According to transition-state theory on HSE06-D3(BJ)//r2SCAN+rVV10, the etch step Cl(g) → Cl (on the site's own Si), with the surface's Ge-Si (the named bond) parted (the first reaction of Cl• near the Si-Ge back bond of (*Ge)(*Si)SiCl2; once the site has reacted with 1 Cl2; Ge in place of one of the site's Si neighbours) on Si(100)-(2×1):Cl with one Cl on each dimer atom (surface unit cell of 1.18 nm²) (remark: this method missed its lab check on barriers; another bond may react more easily; includes the strain of a crowded layer; semilocal DFT tends to lower or remove radicals' barriers; the path was followed in a higher electronic state; the saddle may be that of another motion) has a base-10 logarithm of the forward rate constant in s⁻¹ at 25 °C, with the adsorbed state as the initial state of 9.8, a base-10 logarithm of the forward rate constant in s⁻¹ at 250 °C, with the adsorbed state as the initial state of 10.8 and a base-10 logarithm of the forward rate constant in s⁻¹ at 600 °C, with the adsorbed state as the initial state of 11.3.
At the transition-state theory on ωB97M-V//r2SCAN+rVV10 level, the reaction O-H* + O-AlCl2* → (O)2AlCl* + HCl (later ligand exchange; following O-H* + AlCl3 → O-AlCl2* + HCl; the grafted Al is bonded to one O and one OH of the surface) on amorphous SiO2 surface bearing 4.1 OH groups per nm² (surface cell area 1.45 nm²) (remark: r2SCAN+rVV10 missed its lab check on barriers; one patch of a glass that a learned potential made; the products lie above the transition state) shows a log₁₀ of the first-order rate constant for barrier crossing at 100 °C, in s⁻¹ of -3.8, a log₁₀ of the first-order rate constant for barrier crossing at 200 °C, in s⁻¹ of -0.2, a log₁₀ of the first-order rate constant for barrier crossing at 300 °C, in s⁻¹ of 2.2 and a log₁₀ of the first-order rate constant for barrier crossing at 400 °C, in s⁻¹ of 3.9.